First-principles data

transition-state theory on r2SCAN+rVV10 run on clean molybdenum (110) surface, tetrakis(dimethylamido)hafnium adsorbed on a full inhibitor layer of bis(dimethylamino)dimethylsilane (bound by SiMe2(NMe2)2 → SiC6H17N2* + ½ H2; 2.0 per nm²), less one molecule per cell,, 1.54 nm² cell, gas at 10 Pa (remark: not checked against measurements; the inhibitors move aside, over an unknown barrier; with estimated vibrations) finished: log10 θeq of the intact molecule at 250 °C, neglecting reactions = -4.3
transition-state theory on optB88-vdW//r2SCAN+rVV10 run on a-Si3N4 with 4.3 NH2/nm² and 4.3 NH/nm², Ge2H6 adsorbed, 1.16 nm² cell, gas at 10 Pa (remark: not checked against measurements; one patch of a glass that a learned potential made; the slab has a lower form) finished: log10 θeq of the intact molecule at 250 °C, neglecting reactions = -7.5
transition-state theory on rev-vdW-DF2//r2SCAN+rVV10 run on non-crystalline HfO2 with 6.7 surface OH groups per square nanometer, MoO2Cl2 adsorbed on a full inhibitor layer of (dimethylamino)trimethylsilane (bound by SiMe3(NMe2) + H* → SiC3H9* + C2H7N; 2.5 per nm²), 1.19 nm² cell, gas at 10 Pa (remark: not checked against measurements; one patch of a glass that a learned potential made; with estimated vibrations) finished: log10 θeq of the intact molecule at 400 °C, neglecting reactions = -7.8
transition-state theory on ωB97M-V//r2SCAN+rVV10 run on methylated amorphous SiO2 with 2.8 Si-CH3/nm² and 1.4 OH/nm² (model of SiOCH), (ethylcyclopentadienyl)(pyrrolyl)ruthenium adsorbed on a full inhibitor layer of (dimethylamino)trimethylsilane (bound by SiMe3(NMe2) + H* → SiC3H9* + C2H7N; 0.7 per nm²), 1.45 nm² cell, gas at 10 Pa (remark: not checked against measurements; one patch of a glass that a learned potential made; the slab may have a lower form; with estimated vibrations) finished: log10 θeq of the intact molecule at 250 °C, neglecting reactions = -7.4
transition-state theory on r2SCAN+rVV10 run on clean tungsten (110) surface, Mo(CO)6 adsorbed on a full inhibitor layer of 2,2,6,6-tetramethyl-3,5-heptanedione (enol) (bound by Hthd → C11H19O2* + ½ H2; 1.3 per nm²), less one molecule per cell,, 1.48 nm² cell, gas at 10 Pa (remark: not checked against measurements; the adsorbed molecule has taken so much charge that it has all but reacted; with estimated vibrations) finished: log10 θeq of the intact molecule at 250 °C, neglecting reactions = 0.0
transition-state theory on r2SCAN+rVV10 run on clean ruthenium (0001) surface, HfCl4 adsorbed on a full inhibitor layer of butanoic acid (bound by nPrCOOH → C4H7O2* + ½ H2; 6.3 per nm²), less one molecule per cell,, 1.57 nm² cell, gas at 10 Pa (remark: not checked against measurements; with estimated vibrations) finished: log10 θeq of the intact molecule at 250 °C, neglecting reactions = -10.2
transition-state theory on rev-vdW-DF2//r2SCAN+rVV10 run on clean copper (111) surface, butanoic acid adsorbed, 0.88 nm² cell, gas at 10 Pa (remark: this method missed its lab check on desorption) finished: log10 θeq of the intact molecule at 250 °C, neglecting reactions = -7.5
transition-state theory on optB88-vdW//r2SCAN+rVV10 run on Cu2O(100) with 5.6 bridging OH per nm² (a model of copper's native oxide), HfCl4 adsorbed, 1.43 nm² cell, gas at 10 Pa (remark: not checked against measurements) finished: log10 θeq of the intact molecule at 250 °C, neglecting reactions = -0.1
transition-state theory on ωB97M-V//r2SCAN+rVV10 run on amorphous MoO3, OH coverage 4.1 nm⁻² (native MoOx model), acetic acid adsorbed, 1.46 nm² cell, gas at 10 Pa (remark: not checked against measurements; one patch of a glass that a learned potential made) finished: log10 θeq of the intact molecule at 250 °C, neglecting reactions = -4.4
transition-state theory on r2SCAN+rVV10 run on TiN(111):NH (one NH in each N site of the next layer to grow), Mo(CO)6 adsorbed, 0.93 nm² cell, gas at 10 Pa (remark: not checked against measurements) finished: log10 θeq of the intact molecule at 250 °C, neglecting reactions = -8.7
transition-state theory on rev-vdW-DF2//r2SCAN+rVV10 run on amorphous Al2O3 with 7.2 OH per nm², tricarbonyl(cycloheptatriene)molybdenum adsorbed on a full inhibitor layer of butylphosphonic acid (bound by BuPO3H2 + OH* → PC4H10O3* + H2O; 5.4 per nm²), 1.11 nm² cell, gas at 10 Pa (remark: not checked against measurements; one patch of a glass that a learned potential made; the reference layer relaxed to a lower form; the slab has a lower form; with estimated vibrations) finished: log10 θeq of the intact molecule at 250 °C, neglecting reactions = -8.6
transition-state theory on r2SCAN+rVV10 run on Si(100)-(2×1) surface with one OH and one H per dimer and all OH groups aligned on one side of the row, MoO2Cl2 adsorbed, 1.18 nm² cell, gas at 10 Pa (remark: not checked against measurements) finished: log10 θeq of the intact molecule at 250 °C, neglecting reactions = -5.8
transition-state theory on rev-vdW-DF2//r2SCAN+rVV10 run on non-crystalline TiO2 with 4.1 surface OH groups per square nanometer, aniline adsorbed, 1.46 nm² cell, gas at 10 Pa (remark: not checked against measurements; one patch of a glass that a learned potential made) finished: log10 θeq of the intact molecule at 250 °C, neglecting reactions = -4.0